At the an independent-particle absorption spectrum (r2SCAN+rVV10, shifted to HSE06's gap) level, NaNbTe₂ (P6₃/mmc) (gap: HSE06, wavelength: 1064, thickness: 500) (remark: on HSE06's gap) shows an absorption coefficient at 1064 nm of 2.21 per μm, a limiting solar efficiency of a film 500 nm thick of 20.2 %, a refractive index at 1064 nm of 4.62 and a birefringence at 1064 nm of 1.974.